First-principles data

According to r²SCAN, AlMg₂AgSe₄ (space group #121) has a crystallographic density Dx of 4.07 g cm⁻³, an E_hull (compound itself excluded from the hull) of -1 meV atom⁻¹ and an E_coh of 3.61 eV per atom. According to r2SCAN+rVV10, Rb2InGe4As7 (space group Cm) has a crystallographic density Dx of 4.73 g cm⁻³, an E_hull (compound itself excluded from the hull) of 38 meV atom⁻¹ and an E_coh of 3.26 eV per atom. At the r²SCAN level, Ni₂BiO₄ (space group #227) shows a crystallographic density Dx of 7.76 g cm⁻³, an E_hull (compound itself excluded from the hull) of 87 meV atom⁻¹, an E_coh of 4.38 eV per atom and a D(EF) of 0.31 per eV per atom. According to r²SCAN, ScZrGe4 (space group Pmmn) has a crystallographic density Dx of 6.47 g cm⁻³, an E_hull (compound itself excluded from the hull) of 1 meV atom⁻¹, an E_coh of 4.82 eV per atom and a D(EF) of 0.29 per eV per atom. At the GGA-PBEsol level, HfZnAl (space group Imma) shows a crystallographic density Dx of 9.21 g cm⁻³, an E_hull (compound itself excluded from the hull) of -9 meV atom⁻¹ and a D(EF) of 0.68 per eV per atom. According to r²SCAN, Fe₂Sc₃Si₃ (space group #63) has a crystallographic density Dx of 4.29 g cm⁻³, an E_hull (compound itself excluded from the hull) of 4 meV atom⁻¹, an E_coh of 5.10 eV per atom and a D(EF) of 0.35 per eV per atom. At the r2SCAN+U level, V₂Ba₂Te₂O₁₁ (space group #11) shows a crystallographic density Dx of 4.83 g cm⁻³ and an E_hull (compound itself excluded from the hull) of 3 meV atom⁻¹. At the r2SCAN+rVV10 level, HfSiTe (space group P4/nmm) shows a crystallographic density Dx of 8.35 g cm⁻³, an E_hull (compound itself excluded from the hull) of -23 meV atom⁻¹, an E_coh of 5.48 eV per atom and a D(EF) of 0.21 per eV per atom. When it is measured, the density is 8.47 g/cm³ (calculated from lattice parameters). At the r²SCAN level, Ta2Mo2C3 (space group C2/m) shows a crystallographic density Dx of 11.74 g cm⁻³, an E_hull (compound itself excluded from the hull) of 44 meV atom⁻¹, an E_coh of 7.55 eV per atom and a D(EF) of 0.40 per eV per atom. According to r²SCAN, TiLiRbF₆ (space group #14) has a crystallographic density Dx of 3.32 g cm⁻³, an E_hull (compound itself excluded from the hull) of 1 meV atom⁻¹ and an E_coh of 4.89 eV per atom. At the r²SCAN level, ZrGdB₄ (space group #191) shows a crystallographic density Dx of 7.15 g cm⁻³, an E_hull (compound itself excluded from the hull) of 18 meV atom⁻¹, an E_coh of 6.55 eV per atom and a D(EF) of 0.21 per eV per atom. According to r²SCAN, ZrPt8 (space group I4/mmm) has a crystallographic density Dx of 19.39 g cm⁻³, an E_hull (compound itself excluded from the hull) of -35 meV atom⁻¹, an E_coh of 6.23 eV per atom and a D(EF) of 0.93 per eV per atom. At the r²SCAN level, PtMo₅Nb₆ (space group #71) shows a crystallographic density Dx of 10.24 g cm⁻³, an E_hull (compound itself excluded from the hull) of 4 meV atom⁻¹, an E_coh of 6.27 eV per atom and a D(EF) of 0.47 per eV per atom. According to r²SCAN, Sn3Se3S (space group P21/m) has a crystallographic density Dx of 4.86 g cm⁻³, an E_hull (compound itself excluded from the hull) of 46 meV atom⁻¹ and an E_coh of 3.30 eV per atom. At the r2SCAN+U level, Sr₂VO₉P₂ (space group #9) shows a crystallographic density Dx of 4.25 g cm⁻³ and an E_hull (compound itself excluded from the hull) of -20 meV atom⁻¹. According to r²SCAN, Mg4In5Ga (space group P-1) has a crystallographic density Dx of 5.46 g cm⁻³, an E_hull (compound itself excluded from the hull) of 40 meV atom⁻¹, an E_coh of 2.26 eV per atom and a D(EF) of 0.37 per eV per atom.